Simulation summary

Task: estimate the RPBE result for Zn diffusion along the Σ3 (112)[1-10] symmetric tilt grain boundary in bcc Mo (remark: the same calculation in r2SCAN missed its lab check).
Answer: solute segregation energy from the preferred site in bulk molybdenum (negative for binding) -0.16 eV